Simulation summary

[DFT (PBEsol)] CaSc2ZrO6 in R3, +3.6% shear strain between [11-20] and [0001]: low-frequency dielectric constant = 18.8
[DFT (PBEsol)] scheelite YNbO4, +2.4% equibiaxial strain in (001): low-frequency dielectric constant = 20.4
[DFT (PBEsol)] Cd3Zn2S3Se2 in R3m (remark: doubtful): low-frequency dielectric constant = 10.2
[r2SCAN meta-GGA] ZnH2CdO2Cl2 in P3m1: low-frequency dielectric constant = 9.8
[r2SCAN meta-GGA] monoclinic InGaAl2Sb4 in Cm, No. 8 (remark: doubtful): low-frequency dielectric constant = 14.0
[DFT (PBEsol)] tetragonal Cs4TeSe in P4/mmm, No. 123: low-frequency dielectric constant = 6.5
[DFT (PBEsol)] tetragonal Al5P2As2Sb in I-4m2, No. 119 (remark: doubtful): low-frequency dielectric constant = 11.7
[GAM] tetragonal Cd2GeSiN4 in I-4, No. 82, at the lattice parameters of Zn2GeSiN4: low-frequency dielectric constant = 9.5
[DFT (PBEsol)] orthorhombic Rb2PtSe2 in Immm, No. 71: low-frequency dielectric constant = 9.7
[r2SCAN meta-GGA] monoclinic SiO2 in P21/c, No. 14, -2.4% equibiaxial strain in (001): low-frequency dielectric constant = 4.0; vs lab value: unstrained SiO2 (amorphous, fused quartz): static permittivity = 3.9 (at 1 MHz)
[r2SCAN meta-GGA] rhombohedral Sc2MgS4 in R3m, No. 160: low-frequency dielectric constant = 17.6
[DFT (PBEsol)] BeCd3Te2Se2 in Cmm2 (remark: doubtful): low-frequency dielectric constant = 11.3